r²SCAN predicts that the mercury zinc sulfide Hg2ZnS3 (Cmc21, No. 36) has a shear modulus μ of 20 GPa and a Young's modulus (Y) of 55 GPa.
r2SCAN+rVV10 gives the copper aluminum bismuth phosphide CuAl31Bi16P16 (C2, No. 5) a shear modulus μ of 34 GPa and a Young's modulus (Y) of 87 GPa.
r2SCAN+rVV10 predicts that BGGSe (P1, No. 1) has a shear modulus μ of 16 GPa and a Young's modulus (Y) of 42 GPa.
r²SCAN predicts that Ag16Cd7TcSi8O32 (P1, No. 1) has a shear modulus μ of 15 GPa and a Young's modulus (Y) of 42 GPa.
r²SCAN gives the copper cobalt sulfide CuCoS4 (P21/c, No. 14) a shear modulus μ of 49 GPa and a Young's modulus (Y) of 125 GPa.
r2SCAN+rVV10 predicts that the terbium cobalt iodide Tb7CoI12 (R-3, No. 148) has a shear modulus μ of 15 GPa and a Young's modulus (Y) of 36 GPa.
r²SCAN gives PuNi3-type GdFe3 a shear modulus μ of 53 GPa and a Young's modulus (Y) of 135 GPa.
r²SCAN predicts that CrB-type YCo (Cmcm, No. 63) has a shear modulus μ of 31 GPa and a Young's modulus (Y) of 80 GPa.